Simulation summary

Ag₂CdMg [P4/mmm, tetragonal] by PBE (remark: doubtful: the cell and its end members may not have kept one structure) → energy of mixing ΔE_mix (reference states: MgAg and CdAg, both in space group Pm-3m) -7.902 meV/atom